First-principles data

Compound & Case & Method & Remark & Transition-state energy relative to the gas-phase reactant [eV] \\
\hline
CH₃CH₂I* → C₂H₅* + I* on Ru(0001) with 4.9 × 10¹⁴ I atoms/cm² present beforehand & surface cell area 1.02 nm² & r2SCAN+rVV10//rev-vdW-DF2 & the same calculation in rev-vdW-DF2 missed its lab check on clean surfaces' barriers; any barrier to entering the layer is left out; further bonds break past the saddle & -0.55 \\
reaction Al(CH3CH(CH2)CH3)3* → Al(CH3CH(CH2)CH3)2* + CH3CH(CH2)CH3* on Al-terminated RuAl(100) precovered with 1.9 CH3CH(CH2)CH3 per nm² & surface cell area 1.61 nm² & r2SCAN+rVV10//rev-vdW-DF2 & the same calculation in rev-vdW-DF2 missed its lab check on clean surfaces' barriers; any barrier to entering the layer is left out & -0.90 \\
reaction MoCp2Cl2* → MoCp2Cl* + Cl* on Mo(110) precovered with 1.7 (Cp) per nm² & surface cell area 1.75 nm² & RPBE//rev-vdW-DF2 & the path may rise further; any barrier to entering the layer is left out; only an estimate, as no saddle converged; further bonds break past the saddle & 0.48 \\
SiCl₃N(C(CH₃)(NCH₃))(CH₃)* → SiCl₂N(C(CH₃)(NCH₃))(CH₃)* + Cl* over NiSi(010), Ni/Si termination, axes b < a < c & - & rev-vdW-DF2 & this method missed its lab check; the saddle is mainly another motion than the bond's breaking & -1.08 \\
elementary step NiCl₂* → NiCl* + Cl* on NiAl(110) (Al/Ni termination, CH₃CH(CH₂)CH₃ precoverage 3.2 nm⁻²) & surface cell area 0.94 nm² & optB88-vdW//rev-vdW-DF2 & the same calculation in rev-vdW-DF2 missed its lab check on clean surfaces' barriers; any barrier to entering the layer is left out & -2.71 \\
reaction Ir(EtCp)(cod)* → Ir(cod)* + (EtCp)* on Ir(211) precovered with 1.1 (EtCp) per nm² & 1.82 nm² cell, cod: 1,5-cyclooctadiene & r2SCAN+rVV10//rev-vdW-DF2 & the same calculation in rev-vdW-DF2 missed its lab check on clean surfaces' barriers; the barrier may be far too high, as the path may not begin at the reactant's lowest pose; the layer rearranges into a higher form than its reference, and a lower one may exist; the search may have missed a lower arrangement of the layer; the path may rise further; any barrier to entering the layer is left out; only an estimate, as no saddle converged & -0.89 \\
the reaction CH3CH2I* → CH3CHI* + H* on Rh(111) precovered with 2.5 Me-amd per nm² & 1.57 nm² cell, Me-amd: N,N'-dimethylacetamidinate & RPBE//rev-vdW-DF2 & the barrier may be too high, as the path starts above the reactants' lowest state; any barrier to entering the layer is left out & 2.31 \\
H loss from Si₂H₆* to give SiH₃SiH₂* and H* on the Si-terminated (110) facet of Mo₃Si already carrying 17.0 O adatoms per nm² & surface cell area 1.35 nm² & RPBE//rev-vdW-DF2 & the layer has a lower arrangement that the search missed; the barrier may be too high, as the path starts above the reactants' lowest state; the surface itself rearranges; counts from the reactant's rearranged layer; the top may be too high, as its layer is in a higher form than the reactant's; the search may have missed a lower arrangement of the layer; may include a further rebuilding of the surface & 4.72 \\